Calculated properties

Calculations on Sr2SCl2 [P-3m1] with vdW-DF3-opt2 yield a formation energy of -2.55 eV per atom. With r2SCAN, we obtain for La2Ti4PdRh3 [Amm2] a formation energy of -0.65 eV per atom. Calculations on Hf2SiGeO8 [I-4m2] with SevenNet-l3i5 (machine-learned potential) yield a formation energy of -2.89 eV per atom. With PET-MAD-S 1.6 (machine-learned potential), we obtain for B5P2As2Sb [R3m] a formation energy of -0.09 eV per atom. With rev-vdW-DF2, we obtain for Pt3S2Se2Te2 [P3m1] a formation energy of -0.38 eV per atom. With HSE06, we obtain for lutetium sesquisulfide [P2_1/m] a formation energy of -2.21 eV per atom. With AM05, we obtain for trimanganese silicide [Pm-3m] (remark: doubtful: it includes the strain energy of another functional's geometry) a formation energy of -0.22 eV per atom. In experiments on Mn3Si (cubic, Fm-3m), the formation enthalpy is -110.5 kJ/mol (298 K). Calculations on PbZn4Te5 [Imm2] with SG4 yield a formation energy of -0.26 eV per atom.